a-InGaZnO4 (cooling rate 3 K/ps), O atom (bonded to 2 In, 1 Ga and 1 Zn at 1.88 to 2.22 Å), defect-free, quenched sample 2 by r2SCAN with semicore states (remark: such values missed their lab check; a learned potential made the glass) -> C_Q(¹⁷O) 2.80 MHz